Calculated properties

Formula & Case & Functional & Remark & Result \\
\hline
gallium zinc oxide (amorphous, 2 Ga per 1 Zn) & O atom (bonded to 2 Ga and 1 Zn at 1.81 to 1.97 Å), no defects, quench #5 & HSE06 on r2SCAN geometries & such values missed their lab check; a learned potential made the glass & quadrupole coupling C_Q of ¹⁷O 5.66 MHz \\
amorphous In-Zn oxide (In:Zn = 1:3) & O atom (bonded to 1 In and 3 Zn at 1.95 to 2.08 Å) (the lower in coupling of 2 such), defect-free, quenched sample 5 & HSE06 on r2SCAN geometries & such values missed their lab check; a learned potential made the glass & quadrupole coupling C_Q of ¹⁷O 1.77 MHz \\
amorphous 3:2:1 indium-gallium-zinc oxide & O atom (bonded to 1 In and 2 Ga at 1.84 to 2.11 Å), no defects, quench #3 & r2SCAN meta-GGA & such values missed their lab check; a learned potential made the glass & quadrupole coupling C_Q of ¹⁷O 4.95 MHz; field-gradient asymmetry η 0.53 \\
indium gallium oxide (amorphous, 1 In per 2 Ga) & O atom (bonded to 1 In and 2 Ga; 3.33 Å from the defect) at an O vacancy holding one H (charge +1; as H on metal; the missing O was bonded to 1 In and 2 Ga; nearest metals Ga at 1.9 Å, In at 2.3 Å, Ga at 2.5 Å, Ga at 2.8 Å and Ga at 3.5 Å) & LAK on r2SCAN geometries & such values missed their lab check; a learned potential made the glass; the sign means little, as η is near 1 & quadrupole coupling C_Q of ¹⁷O -1.96 MHz \\
InGaZnO4 quenched into the amorphous state at 3 K ps⁻¹ & O atom (bonded to 2 In and 2 Ga; 3.13 Å from the defect) at interstitial H (charge -1; as H on metal; nearest metals Ga at 1.8 Å, In at 1.9 Å, Ga at 2.6 Å, In at 2.8 Å and Zn at 3.5 Å) & LAK on r2SCAN geometries & such values missed their lab check; a learned potential made the glass; usually not the lowest form at this charge; includes a lasting rearrangement of the glass & quadrupole coupling C_Q of ¹⁷O -1.96 MHz \\
amorphous form of Ga2O3 & O atom (bonded to 3 Ga; 3.30 Å from the defect) at an O vacancy (charge 0; the missing O was bonded to 4 Ga; nearest metals Ga at 1.2 Å, Ga at 1.7 Å, Ga at 2.2 Å, Ga at 2.5 Å and Ga at 3.5 Å) & LAK on r2SCAN geometries & such values missed their lab check; a learned potential made the glass & quadrupole coupling C_Q of ¹⁷O 4.95 MHz \\
indium zinc oxide (amorphous, 2 In per 1 Zn) & O atom (bonded to 2 In and 2 Zn; 3.15 Å from the defect) at an O vacancy (charge 0; the missing O was bonded to 3 In; nearest metals In at 1.3 Å, In at 1.7 Å, In at 3.4 Å, Zn at 3.5 Å and In at 3.5 Å) & r2SCAN meta-GGA & such values missed their lab check; a learned potential made the glass; the structure isn't a minimum in HSE06; it may ionize in a larger cell; includes a lasting rearrangement of the glass & quadrupole coupling C_Q of ¹⁷O 2.28 MHz; field-gradient asymmetry η 0.79 \\
indium zinc oxide (amorphous, 1 In per 2 Zn) & O atom (bonded to 1 In and 3 Zn; 3.14 Å from the defect) at an O vacancy holding one H (charge +1; as H on metal; the missing O was bonded to 5 Zn; nearest metals Zn at 1.9 Å, Zn at 2.0 Å, Zn at 2.1 Å, Zn at 2.4 Å and Zn at 2.5 Å) & r2SCAN meta-GGA & such values missed their lab check; a learned potential made the glass & quadrupole coupling C_Q of ¹⁷O 1.68 MHz; field-gradient asymmetry η 0.77 \\
amorphous 3:1:2 indium-gallium-zinc oxide & O atom (bonded to 2 In, 1 Ga and 1 Zn; to 1 In, 2 Ga and 1 Zn without the defect; 1.47 Å from the defect) at an O vacancy (charge +2; the missing O was bonded to 2 In, 1 Ga and 1 Zn; nearest metals In at 1.9 Å, Ga at 2.0 Å, In at 2.6 Å, In at 2.9 Å and Zn at 3.2 Å) & HSE06 on r2SCAN geometries & such values missed their lab check; a learned potential made the glass; includes a lasting rearrangement of the glass & quadrupole coupling C_Q of ¹⁷O 1.76 MHz \\
indium zinc oxide (amorphous, 5 In per 1 Zn) & O atom (bonded to 2 In and 3 Zn at 1.97 to 2.61 Å), no defects, quench #5 & r2SCAN meta-GGA & such values missed their lab check; a learned potential made the glass & quadrupole coupling C_Q of ¹⁷O 1.26 MHz; field-gradient asymmetry η 0.64 \\
amorphous 10:1:1 indium-gallium-zinc oxide & O atom (bonded to 4 In; 3.27 Å from the defect) at an O vacancy (charge +2; the missing O was bonded to 4 In; nearest metals In at 2.1 Å, In at 2.2 Å, In at 2.5 Å, In at 2.7 Å and In at 3.0 Å) & r2SCAN meta-GGA & such values missed their lab check; a learned potential made the glass; includes a lasting rearrangement of the glass & quadrupole coupling C_Q of ¹⁷O 3.64 MHz; field-gradient asymmetry η 0.37 \\
indium gallium oxide (amorphous, 1 In per 5 Ga) & O atom (bonded to 3 Ga at 1.80 to 2.01 Å), no defects, quench #5 & r2SCAN meta-GGA & such values missed their lab check; a learned potential made the glass & quadrupole coupling C_Q of ¹⁷O 5.46 MHz; field-gradient asymmetry η 0.51 \\
amorphous In-Ga-Zn oxide (In:Ga:Zn = 2:3:1) & O atom (bonded to 1 In, 1 Ga and 1 Zn; 3.54 Å from the defect) at interstitial H (charge +1; as a hydroxyl; nearest metals Ga at 2.5 Å, Zn at 2.6 Å, Zn at 2.8 Å, In at 2.9 Å and In at 2.9 Å) & HSE06 on r2SCAN geometries & such values missed their lab check; a learned potential made the glass & quadrupole coupling C_Q of ¹⁷O 5.61 MHz \\
amorphous 2:1:3 indium-gallium-zinc oxide & O atom (bonded to 2 In, 1 Ga and 1 Zn; to 2 In, 1 Ga and 2 Zn without the defect; 3.17 Å from the defect) at interstitial H (charge -1; as a hydroxyl; nearest metals Zn at 2.5 Å, Ga at 2.7 Å, Zn at 2.7 Å, In at 2.9 Å and In at 2.9 Å) & LAK on r2SCAN geometries & such values missed their lab check; a learned potential made the glass; it may ionize in a larger cell; metals trap two of the electrons, and in HSE06 such forms are almost never as stable as charge +1; includes a lasting rearrangement of the glass & quadrupole coupling C_Q of ¹⁷O -1.17 MHz \\
amorphous In-Zn oxide (In:Zn = 1:5) & O atom (bonded to 4 Zn at 1.98 to 2.14 Å), defect-free, quenched sample 5 & HSE06 on r2SCAN geometries & such values missed their lab check; a learned potential made the glass; the sign means little, as η is near 1 & quadrupole coupling C_Q of ¹⁷O -3.59 MHz \\
amorphous 1:4:1 indium-gallium-zinc oxide & O atom (bonded to 1 In and 2 Ga; 3.31 Å from the defect) at an O vacancy holding one H (charge +1; as H on metal; the missing O was bonded to 3 Ga; nearest metals Ga at 1.8 Å, Ga at 2.0 Å, Ga at 2.5 Å, Ga at 3.4 Å and In at 3.6 Å) & LAK on r2SCAN geometries & such values missed their lab check; a learned potential made the glass & quadrupole coupling C_Q of ¹⁷O 5.30 MHz \\
gallium zinc oxide (amorphous, 5 Ga per 1 Zn) & O atom (bonded to 2 Ga; to 3 Ga without the defect; 1.48 Å from the defect) at interstitial H (charge -1; as a hydroxyl; nearest metals Ga at 2.4 Å, Zn at 2.5 Å, Zn at 2.5 Å, Ga at 2.6 Å and Ga at 2.7 Å) & HSE06 on r2SCAN geometries & such values missed their lab check; a learned potential made the glass; metals trap two of the electrons; includes a lasting rearrangement of the glass & quadrupole coupling C_Q of ¹⁷O -4.87 MHz \\
amorphous 1:2:1 indium-gallium-zinc oxide & O atom (bonded to 1 In, 2 Ga and 1 Zn; 3.00 Å from the defect) at an O vacancy holding one H (charge -1; as H on metal; the missing O was bonded to 2 Ga and 1 Zn; nearest metals Ga at 1.4 Å, Ga at 2.1 Å, Zn at 2.6 Å, Ga at 2.9 Å and Ga at 3.1 Å) & r2SCAN meta-GGA & such values missed their lab check; a learned potential made the glass; it may ionize in a larger cell; metals trap two of the electrons, and in HSE06 such forms are almost never as stable as charge +1 & quadrupole coupling C_Q of ¹⁷O 2.24 MHz; field-gradient asymmetry η 0.18 \\
amorphous In-Ga oxide (In:Ga = 2:1) & O atom (bonded to 3 In and 1 Ga; 3.86 Å from the defect) at an O vacancy (charge 0; the missing O was bonded to 2 In and 1 Ga; nearest metals In at 1.7 Å, Ga at 1.9 Å, In at 2.4 Å, In at 3.4 Å and In at 3.4 Å) & HSE06 on r2SCAN geometries & such values missed their lab check; a learned potential made the glass; it may ionize in a larger cell & quadrupole coupling C_Q of ¹⁷O -2.20 MHz \\
amorphous In2O3 & O atom (bonded to 4 In; 3.18 Å from the defect) at an O vacancy holding one H (charge +1; as H on metal; the missing O was bonded to 4 In; nearest metals In at 2.2 Å, In at 2.3 Å, In at 2.3 Å, In at 2.6 Å and In at 3.9 Å) & r2SCAN meta-GGA & such values missed their lab check; a learned potential made the glass; the sign means little, as η is near 1 & quadrupole coupling C_Q of ¹⁷O -3.01 MHz; field-gradient asymmetry η 0.95 \\
gallium zinc oxide (amorphous, 1 Ga per 1 Zn) & O atom (bonded to 1 Ga and 2 Zn; 2.85 Å from the defect) at an O vacancy holding two H (charge +2; as one H on metal and a hydroxyl; the missing O was bonded to 2 Ga and 1 Zn; nearest metals Ga at 1.7 Å, Ga at 1.9 Å, Zn at 2.3 Å, Zn at 2.7 Å and Ga at 3.4 Å) & r2SCAN meta-GGA & such values missed their lab check; a learned potential made the glass & quadrupole coupling C_Q of ¹⁷O -4.20 MHz; field-gradient asymmetry η 0.85 \\
amorphous 1:3:2 indium-gallium-zinc oxide & O atom (bonded to 2 Ga and 2 Zn at 1.83 to 2.11 Å), no defects, quench #6 & r2SCAN meta-GGA & such values missed their lab check; a learned potential made the glass & quadrupole coupling C_Q of ¹⁷O 4.08 MHz; field-gradient asymmetry η 0.81 \\
amorphous In-Ga oxide (In:Ga = 3:1) & O atom (neighbours Ga at 1.86 Å (which has 3 O), In at 2.13 Å (5 O), In at 2.21 Å (5 O); 1.88 Å from the defect) at an O vacancy with one H 3.6 Å away (charge -1; as H on metal; the missing O was bonded to 3 In and 1 Ga; the metals nearest to the vacant site are Ga at 1.3 Å, In at 1.7 Å, In at 2.6 Å, In at 2.6 Å and In at 3.7 Å) & r2SCAN meta-GGA & such values missed their lab check; a learned potential made the glass; metals trap two of the electrons, and in HSE06 such forms are almost never as stable as charge +1; the sign means little, as η is near 1 & quadrupole coupling C_Q of ¹⁷O 4.01 MHz; field-gradient asymmetry η 0.94 \\
amorphous 3:1:1 indium-gallium-zinc oxide & O atom (bonded to 3 In and 1 Ga at 1.94 to 2.26 Å), no defects, quench #5 & HSE06 on r2SCAN geometries & such values missed their lab check; a learned potential made the glass & quadrupole coupling C_Q of ¹⁷O 2.47 MHz \\
amorphous 5:1:6 indium-gallium-zinc oxide & O atom (bonded to 2 In and 1 Zn; 3.19 Å from the defect) at two interstitial H from a split H2 (charge 0; as one H on metal and a hydroxyl; the metals nearest to either H are Zn at 1.7 Å, Zn at 1.8 Å, In at 2.7 Å, Zn at 2.7 Å and Zn at 2.7 Å) & HSE06 on r2SCAN geometries & such values missed their lab check; a learned potential made the glass & quadrupole coupling C_Q of ¹⁷O 4.80 MHz \\
gallium zinc oxide (amorphous, 1 Ga per 5 Zn) & O atom (bonded to 1 Ga and 3 Zn at 1.86 to 2.30 Å), no defects, quench #7 & HSE06 on r2SCAN geometries & such values missed their lab check; a learned potential made the glass & quadrupole coupling C_Q of ¹⁷O -3.13 MHz \\
amorphous 1:3:6 indium-gallium-zinc oxide & O atom (bonded to 1 In and 2 Zn at 1.89 to 2.02 Å), no defects, quench #7 & HSE06 on r2SCAN geometries & such values missed their lab check; a learned potential made the glass & quadrupole coupling C_Q of ¹⁷O 4.75 MHz \\
amorphous Ga-Zn oxide (Ga:Zn = 1:2) & O atom (bonded to 1 Ga and 3 Zn; to 1 Ga and 2 Zn without the defect; 3.55 Å from the defect) at an O vacancy (charge +2; the missing O was bonded to 1 Ga and 2 Zn; nearest metals Zn at 1.9 Å, Ga at 2.2 Å, Zn at 2.6 Å, Ga at 3.2 Å and Ga at 3.9 Å) & HSE06 on r2SCAN geometries & such values missed their lab check; a learned potential made the glass; includes a lasting rearrangement of the glass & quadrupole coupling C_Q of ¹⁷O 3.22 MHz \\
amorphous In-Ga oxide (In:Ga = 1:1) & O atom (bonded to 3 Ga; 2.73 Å from the defect) at an O vacancy (charge +2; the missing O was bonded to 1 In and 3 Ga; nearest metals Ga at 2.2 Å, Ga at 2.3 Å, Ga at 2.3 Å, In at 2.7 Å and Ga at 3.0 Å) & LAK on r2SCAN geometries & such values missed their lab check; a learned potential made the glass & quadrupole coupling C_Q of ¹⁷O 5.78 MHz \\
amorphous 2:1:2 indium-gallium-zinc oxide & O atom (bonded to 1 In, 1 Ga and 2 Zn; 3.94 Å from the defect) at two interstitial H from a split H2 (charge 0; as one H on metal and a hydroxyl; the metals nearest to either H are Zn at 1.6 Å, In at 2.7 Å, In at 2.8 Å, Zn at 2.8 Å and In at 3.1 Å) & HSE06 on r2SCAN geometries & such values missed their lab check; a learned potential made the glass; the sign means little, as η is near 1 & quadrupole coupling C_Q of ¹⁷O 3.02 MHz \\
amorphous 1:1:4 indium-gallium-zinc oxide & O atom (bonded to 2 In and 1 Ga; 3.29 Å from the defect) at an O vacancy holding one H (charge -1; as H on metal; the missing O was bonded to 1 In and 3 Zn; nearest metals Zn at 1.7 Å, Zn at 1.9 Å, Zn at 2.0 Å, In at 2.4 Å and Zn at 3.6 Å) & HSE06 on r2SCAN geometries & such values missed their lab check; a learned potential made the glass; it may ionize in a larger cell; metals trap two of the electrons, and in HSE06 such forms are almost never as stable as charge +1; includes a lasting rearrangement of the glass & quadrupole coupling C_Q of ¹⁷O 4.05 MHz \\
amorphous In-Ga-Zn oxide (In:Ga:Zn = 1:1:2) & O atom (bonded to 1 In and 2 Ga; 3.39 Å from the defect) at interstitial H (charge +1; as a hydroxyl; nearest metals Ga at 2.5 Å, In at 2.6 Å, In at 2.7 Å, Ga at 2.9 Å and Zn at 3.0 Å) & r2SCAN meta-GGA & such values missed their lab check; a learned potential made the glass & quadrupole coupling C_Q of ¹⁷O 6.50 MHz; field-gradient asymmetry η 0.50 \\